First-principles data

RbN3 in R-3m by r2SCAN+rVV10 => density 2.32 g/cc, E_hull (compound itself excluded from the hull) 50 meV per atom, E_coh per atom 3.99 eV per atom; vs observed: RbN3 (tetragonal, I4/mcm): density 2.79 g/cm³ (298 K)
KNiI4 in No. 88 by r2SCAN+rVV10 => density 4.21 g/cc, E_coh per atom 2.52 eV per atom
ordered Hg0.2Cd0.8 in No. 164 by DFT (r2SCAN) => density 9.54 g/cc, E_hull (compound itself excluded from the hull) 23 meV per atom, E_coh per atom 0.93 eV per atom, electronic density of states at the Fermi level N(E_F) 0.29 per eV per atom
RhTeCl in P63mc by r2SCAN+rVV10 => density 6.34 g/cc, E_hull (compound itself excluded from the hull) -38 meV per atom, E_coh per atom 3.92 eV per atom